First-principles data

Crystal; System; Method; Remark; Quadrupole coupling C_Q of ²H [MHz]; Field-gradient asymmetry η
a-InGaZnO₄ model prepared by cooling at 270 K/ps; "H atom (of a hydroxyl; nearest O at 0.978 and 1.86 Å; its O has Zn at 2.03 Å (which has 4 O), In at 2.21 Å (6 O), In at 2.62 Å (6 O)) at an O vacancy holding two H (charge +2; as one H on metal and a hydroxyl; the missing O was bonded to 1 In, 1 Ga and 2 Zn; nearest metals Ga at 1.8 Å, Zn at 2.1 Å, In at 2.3 Å, Zn at 2.5 Å and Zn at 3.3 Å)"; HSE06 on r²SCAN geometries; "such values missed their lab check, which had only other elements; a learned potential made the glass"; 0.258; 0.06